RPBE//rev-vdW-DF2 gives the step MoO2Br2* + Si* → MoO2Br* + SiBr* on Si-terminated tetragonal MoSi2(112) at a pre-existing Si coverage of 16.9 per nm² (1.24 nm² of surface per periodic cell) (remark: the layer has a lower arrangement that the search missed; the surface itself rearranges; the clean surface was searched harder than the layer) a transition-state destabilisation relative to the clean surface, both energies referenced to the gas (positive = less stable) of 0.04 eV.
optB88-vdW//rev-vdW-DF2 gives the reaction RhCl(CO)2* + Al* → Rh(CO)2* + AlCl* on Rh(211) precovered with 5.6 Al per nm² (1.07 nm² cell) (remark: the same calculation in rev-vdW-DF2 missed its lab check on clean surfaces' barriers) a transition-state destabilisation relative to the clean surface, both energies referenced to the gas (positive = less stable) of 0.81 eV.
rev-vdW-DF2 gives Ni(CH2CHCH2)2* → Ni(CH2CHCH2)(CH2CHCH)* + H* on the Ni-terminated (100) surface of δ-Ni2Si (b < a < c setting) with 6.7 CH3/nm² preadsorbed (1.05 nm² of surface per periodic cell) (remark: this method missed its lab check on clean surfaces' barriers; the surface itself rearranges; the layer rearranges into a higher form than its reference, and a lower one may exist; getting through the layer probably has a higher barrier; it binds differently on the clean surface) a transition-state destabilisation relative to the clean surface, both energies referenced to the gas (positive = less stable) of 2.69 eV.
RPBE//rev-vdW-DF2 gives the reaction Ir(C2H4)2(acac)* → Ir(CH3C(O)CC(CH3)O)(C2H4)2* + H* on Ir(211) precovered with 4.4 Al per nm² (1.82 nm² cell, acac: acetylacetonate) (remark: the barrier may be far too high, as the path may not begin at the reactant's lowest pose; the clean surface's value is doubtful) a transition-state destabilisation relative to the clean surface, both energies referenced to the gas (positive = less stable) of -0.88 eV.
rev-vdW-DF2 gives the reaction Si2H6* → 2 SiH3* on Ni/Si-terminated NiSi(111) precovered with 1.9 dmap per nm² (1.54 nm² cell, dmap: 1-dimethylamino-2-propoxide) (remark: this method missed its lab check on clean surfaces' barriers; the layer has a lower arrangement that the search missed; the clean surface's cell may differ in width) a transition-state destabilisation relative to the clean surface, both energies referenced to the gas (positive = less stable) of -0.03 eV.
r2SCAN+rVV10//rev-vdW-DF2 predicts that the dissociation of adsorbed WOF4 into adsorbed WF4 and O on W-covered, Si-terminated tetragonal WSi2(112) (18.5 W nm⁻²) (1.24 nm² of surface per periodic cell) (remark: the same calculation in rev-vdW-DF2 missed its lab check on clean surfaces' barriers; the barrier may be too high, as the path starts above the reactants' lowest state; the surface itself rearranges; the layer is metastable; it binds differently on the clean surface; the clean surface's value is doubtful; further bonds break past the saddle) has a transition-state destabilisation relative to the clean surface, both energies referenced to the gas (positive = less stable) of -5.98 eV.
rev-vdW-DF2 predicts that the reaction SiH3N(CH3)2* → N(CH3)2* + SiH3* on Si-terminated IrSi(011) (axes b < a < c) precovered with 7.6 Cl per nm² (1.57 nm² of surface per periodic cell) (remark: this method missed its lab check on clean surfaces' barriers; the layer rearranges into a higher form than its reference, and a lower one may exist; it binds differently on the clean surface; the clean surface's value is doubtful) has a transition-state destabilisation relative to the clean surface, both energies referenced to the gas (positive = less stable) of 2.74 eV.
RPBE//rev-vdW-DF2 gives the reaction Mo(CH2CHCH2)4* + O* → Mo(CH2CHCH2)3* + CH2CH(CH2)O* on Mo(110) precovered with 9.1 O per nm² (1.75 nm² cell) (remark: the barrier may be far too high, as the path may not begin at the reactant's lowest pose; the path's real top is probably higher; only an estimate, as no saddle converged; it binds differently on the clean surface; the clean surface's cell may differ in width; the clean surface's value is doubtful) a transition-state destabilisation relative to the clean surface, both energies referenced to the gas (positive = less stable) of 1.95 eV.
rev-vdW-DF2 gives the reaction HCOOH* → COOH* + H* on Ru(0001) precovered with 1.9 (Cp) per nm² (1.59 nm² cell) (remark: this method missed its lab check on clean surfaces' barriers; the clean surface's cell may differ in width) a transition-state destabilisation relative to the clean surface, both energies referenced to the gas (positive = less stable) of 0.04 eV.
RPBE//rev-vdW-DF2 gives the reaction Si2H6* → 2 SiH3* on Co/Si-terminated CoSi(100) precovered with 1.9 (EtCp) per nm² (1.56 nm² of surface per periodic cell) (remark: the barrier may be too high, as the path starts above the reactants' lowest state; a lower path, on which other bonds change too, may exist; the clean surface's value is doubtful; the clean surface's cell may differ in width) a transition-state destabilisation relative to the clean surface, both energies referenced to the gas (positive = less stable) of 0.53 eV.
RPBE//rev-vdW-DF2 gives Al(CH3)3* → Al(CH3)2* + CH3* over CoAl(110) terminated by Al and Co, CH3 precoverage 6.6 nm⁻² (0.91 nm² of surface per periodic cell) (remark: the layer rearranges into a higher form than its reference, and a lower one may exist; only an estimate, as no saddle converged; it binds differently on the clean surface; DFT didn't follow the whole path; the clean surface's value is doubtful) a transition-state destabilisation relative to the clean surface, both energies referenced to the gas (positive = less stable) of 3.29 eV.
optB88-vdW//rev-vdW-DF2 gives the reaction AlH3(N(CH3)3)* → AlH3* + N(CH3)3* on Al/Rh-terminated RhAl(110) precovered with 15.8 Rh per nm² (1.01 nm² of surface per periodic cell) (remark: the same calculation in rev-vdW-DF2 missed its lab check on clean surfaces' barriers; only an estimate, as no saddle converged; the clean surface's value is doubtful) a transition-state destabilisation relative to the clean surface, both energies referenced to the gas (positive = less stable) of 0.33 eV.